Calculated properties

Cd2BeZnS2Se2 (Pm) / r2SCAN+D3(BJ)-ATM (remark: doubtful: it includes the strain energy of another functional's geometry) / alloy formation enthalpy from the Pmn21 parent compounds CdZnSSe and CdBeSSe: 6.037 meV/atom